Computed values

Ge, complex formed by a substitutional B impurity and a substitutional S impurity (B_Ge–S_Ge), spin state with total moment 0 μB for defect charge +1 and 1 μB for defect charge 0 by HISS (remark: such values missed their lab check) => FWHM at 0 K of the luminescence from hole capture by a centre of charge 0 0.13 eV
Si, complex formed by a substitutional Ga impurity and a substitutional Se impurity (Ga_Si–Se_Si), spin state with total moment 0 μB for defect charge +1 and 1 μB for defect charge 0 by HISS (remark: such values missed their lab check) => FWHM at 0 K of the luminescence from electron capture by a centre of charge +1 0.06 eV, FWHM at 0 K of the luminescence from hole capture by a centre of charge 0 0.08 eV
HfZrO4 (Pc), S on O's site, on the O site with 2 Hf + 2 Zr neighbours at a mean 2.19 Å, net spin 1 μB at charge +5 and 0 μB at charge +4, in a metastable form at charge +5 by HISS (remark: it has rearranged away from the named sites; one charge is never the lowest (negative U); an unsure charge correction; a lower structure may be missing; such values missed their lab check) => FWHM at 0 K of the luminescence from electron capture by a centre of charge +5 0.58 eV
3C-SiC, Pt atom occupying a Si lattice site (Pt_Si), spin state with total moment 1 μB for defect charge +1 and 2 μB for defect charge 0 by HSE (remark: the spin is unsure; such values missed their lab check) => FWHM at 0 K of the luminescence from electron capture by a centre of charge +1 0.36 eV, FWHM at 0 K of the luminescence from hole capture by a centre of charge 0 0.34 eV
cubic CaF2, F monovacancy (V_F), spin state with total moment 1 μB for defect charge 0 and 0 μB for defect charge -1 by HISS (remark: such values missed their lab check) => FWHM at 0 K of the luminescence from hole capture by a centre of charge -1 0.59 eV
β-Si3N4, complex formed by a C atom occupying a Si lattice site and a Hf atom occupying a Si lattice site (C_Si–Hf_Si), total spin moment of 1 μB in the +1 charge state and 0 μB in the 0 charge state, with a metastable structure in the 0 charge state by DD-r2SCAN (remark: such values missed their lab check) => FWHM at 0 K of the luminescence from electron capture by a centre of charge +1 0.59 eV
cubic BN, B monovacancy (V_B), spin state with total moment 2 μB for defect charge -1 and 1 μB for defect charge -2 by HISS (remark: such values missed their lab check) => FWHM at 0 K of the luminescence from hole capture by a centre of charge -2 0.52 eV
rhombohedral LaAlO3, Mn atom occupying an Al lattice site (Mn_Al), spin state with total moment 4 μB for defect charge 0 and 5 μB for defect charge -1 by HISS (remark: such values missed their lab check) => FWHM at 0 K of the luminescence from hole capture by a centre of charge -1 0.58 eV
AlN, complex formed by a B atom occupying an Al lattice site and a N monovacancy (B_Al–V_N), spin state with total moment 0 μB for defect charge +1 and 1 μB for defect charge 0 by HISS (remark: such values missed their lab check) => FWHM at 0 K of the luminescence from hole capture by a centre of charge 0 0.72 eV
alpha-quartz SiO2 (P3221, #154), complex formed by a Mg atom occupying a Si lattice site and a P atom occupying a Si lattice site (Mg_Si–P_Si), spin state with total moment 1 μB for defect charge 0 and 0 μB for defect charge -1 by HSE (remark: such values missed their lab check) => FWHM at 0 K of the luminescence from electron capture by a centre of charge 0 0.67 eV, FWHM at 0 K of the luminescence from hole capture by a centre of charge -1 0.52 eV
zinc-blende SiGe (F-43m), Au on Si's site, an ordered alloy, net spin 1 μB at charge 0 and 0 μB at charge -1 by DD-r2SCAN (remark: the spin is unsure; such values missed their lab check) => FWHM at 0 K of the luminescence from electron capture by a centre of charge 0 0.09 eV, FWHM at 0 K of the luminescence from hole capture by a centre of charge -1 0.07 eV
MgO, Re atom occupying a Mg lattice site (Re_Mg), spin state with total moment 3 μB for defect charge +2 and 2 μB for defect charge +1 by DD-r2SCAN (remark: such values missed their lab check) => FWHM at 0 K of the luminescence from hole capture by a centre of charge +1 0.76 eV
InGaZnO4 (P2/m, #10), complex formed by a N atom occupying an O lattice site and a Sn atom occupying a Ga lattice site (N_O–Sn_Ga), cation-ordered structure, O site coordinated by 2 Ga + 2 Zn (mean distance 2.03 Å), total magnetic moment 1 μB for q = +3 and 0 μB for q = +2 by DD-r2SCAN (remark: one charge is never the lowest (negative U); the pair isn't bound at some charges; such values missed their lab check) => FWHM at 0 K of the luminescence from electron capture by a centre of charge +3 0.55 eV
β-Ga2O3 (C2/m), N on O's site next to a vacancy of Ga, on the Ga site with 4 O neighbours at a mean 1.84 Å and the O site with 3 Ga neighbours at a mean 1.87 Å, net spin 1 μB at charge -1 and 0 μB at charge -2, in a metastable form at charge -1 by HSE (remark: one charge is never the lowest (negative U); the host also self-traps holes; such values missed their lab check) => FWHM at 0 K of the luminescence from hole capture by a centre of charge -2 0.49 eV
GaAs, Au atom occupying a Ga lattice site (Au_Ga), spin state with total moment 2 μB for defect charge 0 and 1 μB for defect charge -1 by HSE (remark: the spin is unsure; such values missed their lab check) => FWHM at 0 K of the luminescence from electron capture by a centre of charge 0 0.10 eV, FWHM at 0 K of the luminescence from hole capture by a centre of charge -1 0.09 eV
baddeleyite-type HfO2, complex formed by an Y atom occupying a Hf lattice site and the H interstitial (Y_Hf–H_i), total spin moment of 1 μB in the -1 charge state and 0 μB in the -2 charge state, with a metastable structure in the -1 charge state by HISS (remark: one charge is never the lowest (negative U); the pair isn't bound at some charges; such values missed their lab check) => FWHM at 0 K of the luminescence from electron capture by a centre of charge -1 0.60 eV